Formula & Space group & System & Method & Remark & Result \\
\hline
(100) Hf$_2$TiN surface & Immm, #71 & 11.3 Å thick film & vdW-DF-cx & - & density of states within about 0.2 eV of the Fermi level 0.918 states/eV per atom \\
InGaTe2 & P-3m1 & - & rVV10 & - & density of states within about 0.2 eV of the Fermi level 0.031 states/eV per atom \\
Ta5Mo4 & I4/mmm & (101) surface, 12.1 Å film & HSE06 hybrid DFT & - & density of states within about 0.2 eV of the Fermi level 0.631 states/eV per atom \\
(11-20) SrAuBi surface & P-6m2, #187 & 11.9 Å thick film & r2SCAN meta-GGA & - & density of states within about 0.2 eV of the Fermi level 0.276 states/eV per atom \\
MoPd12 & Im-3 & (001) surface, 3.7 Å film & HSE06 hybrid DFT & - & density of states within about 0.2 eV of the Fermi level 0.582 states/eV per atom \\
Au$_4$Cu$_2$Zn$_3$ & C2/m, #12 & - & vdW-DF3-opt1 & - & density of states within about 0.2 eV of the Fermi level 0.280 states/eV per atom \\
(001) Sc$_3$GeS$_2$ surface & Immm, #71 & 16.7 Å thick film & r2SCAN meta-GGA & - & density of states within about 0.2 eV of the Fermi level 0.352 states/eV per atom \\
Y4Au3Zn & P4/mmm & (110) surface, 10.1 Å film & r2SCAN+SOC & - & density of states within about 0.2 eV of the Fermi level 0.718 states/eV per atom \\
ScHfAg4 & P4/mmm & (110) surface, 9.9 Å film & MS1 & - & density of states within about 0.2 eV of the Fermi level 0.651 states/eV per atom \\
(110) NbRh$_4$Al$_5$ surface & P4/mmm, #123 & 4.2 Å thick film & r2SCAN meta-GGA & doubtful: the k-mesh, or the interpolation on it, may be too coarse & density of states within about 0.2 eV of the Fermi level 0.430 states/eV per atom \\
Ni$_2$CuAl$_5$ & R3m, #160 & - & r2SCAN meta-GGA & - & density of states within about 0.2 eV of the Fermi level 0.393 states/eV per atom \\
(110) Ti$_2$NbIn surface & Fm-3m, #225 & 11.6 Å thick film & r2SCAN meta-GGA & - & density of states within about 0.2 eV of the Fermi level 1.050 states/eV per atom \\
(110) MgMnRhPt surface & F-43m, #216 & 6.5 Å thick film & r2SCAN meta-GGA & - & density of states within about 0.2 eV of the Fermi level 0.578 states/eV per atom; spin polarisation near the Fermi level 25.53 %; largest spin moment on one atom 4.093 μB \\
(110) Ti$_{13}$Ni$_2$ surface & P-1, #2 & 8.3 Å thick film & vdW-DF2 & - & density of states within about 0.2 eV of the Fermi level 1.461 states/eV per atom \\
(11-20) VWTaC$_3$ surface & P3m1, #156 & 9.2 Å thick film & HISS+SOC & - & density of states within about 0.2 eV of the Fermi level 0.202 states/eV per atom \\
(10-10) BaRh$_2$In surface & R-3m, #166 & 4.0 Å thick film & r2SCAN+SOC & - & density of states within about 0.2 eV of the Fermi level 0.572 states/eV per atom \\
B2 thorium monoselenide & - & - & r2SCAN meta-GGA & - & density of states within about 0.2 eV of the Fermi level 0.422 states/eV per atom; mean Fermi velocity 6.751 10⁵ m/s \\
(010) Fe$_5$Ni surface & C2/m, #12 & 10.9 Å thick film & GGA-PBEsol & not the ground state & density of states within about 0.2 eV of the Fermi level 1.581 states/eV per atom; spin polarisation near the Fermi level 2.35 %; largest spin moment on one atom 2.889 μB \\
MgGa2Al2 & I4/mmm & (100) surface, 6.2 Å film & r2SCAN meta-GGA & - & density of states within about 0.2 eV of the Fermi level 0.340 states/eV per atom \\
(010) CaGa$_4$ surface & C2/m, #12 & 12.1 Å thick film & vdW-DF-C09 & - & density of states within about 0.2 eV of the Fermi level 0.360 states/eV per atom \\
AuSnSb$_2$ & Cmmm, #65 & - & vdW-DF3-opt2 & - & density of states within about 0.2 eV of the Fermi level 0.467 states/eV per atom; mean Fermi velocity 9.091 10⁵ m/s \\
(010) CsRbO$_2$Cl surface & Cm, #8 & 9.7 Å thick film & mBEEF & - & density of states within about 0.2 eV of the Fermi level 1.405 states/eV per atom \\
Pd2B & Pnnm & (001) surface, 4.7 Å film & BEEF-vdW & - & density of states within about 0.2 eV of the Fermi level 0.483 states/eV per atom \\
(11-20) delta-Pd$_2$Al$_3$ surface & - & 4.2 Å thick film & DFT-LDA & - & density of states within about 0.2 eV of the Fermi level 0.616 states/eV per atom \\